Calculated properties

HISS gives F on O's site in amorphous In-Zn oxide (In:Zn = 1:2) (at an O site originally bonded to Zn at 2.02 Å, In at 2.09 Å, In at 2.13 Å, Zn at 2.22 Å, Fermi level at the conduction band minimum, against ½F2 and ½O2) (remark: a learned potential made the glass; not checked against measurements; one site in one model; may include the glass's own relaxation; the ion has left its site, so it's more like an interstitial near a neutral vacancy) an energy of formation for charge state -1 of -0.57 eV. RPBE on r2SCAN geometries predicts that Te_Al at the unstable stacking fault along the 1/6[11-2] slip path on (111) in Al in No. 225 (remark: not checked against measurements) has a ΔE_seg (site adjacent to the fault plane, nearest position, negative = segregation favored) of -0.231 eV.